Simulation summary

ScMgIrPt (F-43m)
functional: r2SCAN
nearest-neighbour Mg–Ir distance: 2.75 Å
nearest-neighbour Sc–Ir distance: 2.75 Å
nearest-neighbour Sc–Pt distance: 2.75 Å

tetragonal Mg₂Pt₉Ga (P4/mmm, tetragonal)
functional: r2SCAN
Ga NQCC (absolute value): 0.987 MHz
position of the highest-frequency peak in the gallium NQR spectrum: 0.494 MHz

monoclinic BiTaO₄ (bismuth tantalate) (Cm, monoclinic)
functional: r²SCAN shifted to the HSE06 gap
E_onset (direct absorption, α = 1/μm): 4.80 eV
theoretical absorption threshold measured from the band-gap energy: 0.61 eV
E_onset (direct absorption, α = 10/μm): 5.28 eV
direct absorption coefficient at 589 nm: 0.00 per μm
ideal solar cell efficiency for a 0.5 μm thick absorber with direct absorption only: 0.0 %

monoclinic Na₃Tl₂TaSe₆ (C2/m, monoclinic)
functional: r²SCAN+rVV10
interband ε_2 at 3 eV: 4.1
interband ε_2 at 5 eV: 8.4

tetragonal ZrV₂Ga₂ (I4/mmm, tetragonal)
functional: r2SCAN
4d-projected electron count per Zr site in the occupied bands: 3.1
centre of gravity of the occupied Zr 4d states with respect to the Fermi energy: -1.85 eV
3d-projected electron count per V site in the occupied bands: 3.9
centre of gravity of the occupied V 3d states with respect to the Fermi energy: -1.45 eV
4s-projected electron count per Ga site in the occupied bands: 1.1
centre of gravity of the occupied Ga 4s states with respect to the Fermi energy: -7.06 eV

orthorhombic ordered LaGe₀.₅Si₀.₅ (Pmc2₁, orthorhombic)
functional: r2SCAN
theoretical band-gap energy: 0.0 eV

ErMo2Al4 (I4/mmm)
functional: r2SCAN
Al–Al nearest-neighbor distance: 2.60 Å
Mo–Mo nearest-neighbor distance: 2.66 Å
nearest-neighbour Er–Al distance: 2.89 Å

monoclinic Sn₁₅Os₃O₁₄ (Cm, monoclinic)
functional: r2SCAN
hole mass 5° off the ab-plane normal: 1.8 m0
hole effective mass along the b axis: 2.3 m0
hole mass 5° off the a-axis: 19 m0